Within r²SCAN+D3(BJ)-ATM, tetragonal ZrPd7As2 (I4/mmm) is found to have a formation energy of -0.58 eV atom⁻¹.

Within WC, CoPt3Ni4 (P4/mmm) (remark: doubtful: it includes the strain energy of another functional's geometry) is found to have a formation energy of -0.03 eV atom⁻¹.

orthorhombic LaAuGa2 (Cmcm) was studied in r²SCAN+SOC, where its formation energy equals -0.75 eV atom⁻¹.

niobium trisulfide-I (P-1) was studied in r²SCAN+D3(BJ) (remark: doubtful: it includes the strain energy of another functional's geometry), where its formation energy equals -1.04 eV atom⁻¹.

Within PET-OMAD-S (machine-learned potential), Ge2Bi2Se5 (Cm) is found to have a formation energy of -0.28 eV atom⁻¹.

Within PET-OMAD-S (machine-learned potential), orthorhombic TiMoSi (Pnma) is found to have a formation energy of -0.67 eV atom⁻¹.

tetragonal chromium monosilicide (CrSi) (P4/nmm) was studied in SCAN+rVV10 (remark: doubtful: it includes the strain energy of another functional's geometry), where its formation energy equals -0.15 eV atom⁻¹. Experimentally, CrSi (P213) has a formation enthalpy of -15 kcal/mol, or -0.325 eV/atom (298 K).

trigonal LiGeBiTe3 (P3m1) was studied in DFT (PBEsol), where its formation energy equals -0.36 eV atom⁻¹.

Within DFT (r2SCAN), hexagonal CoMoAs2 (P63/mmc) is found to have a formation energy of -0.27 eV atom⁻¹.

monoclinic Pd3AgTe (P21/m) was studied in PET-OMat-S (machine-learned potential), where its formation energy equals -0.20 eV atom⁻¹.

tetragonal Ta8Pt (I4/mmm) was studied in optB88-vdW (remark: doubtful: it includes the strain energy of another functional's geometry), where its formation energy equals -0.20 eV atom⁻¹.

Within DFT (PBEsol), monoclinic AlIn4As2Sb3 (Cm) is found to have a formation energy of -0.13 eV atom⁻¹.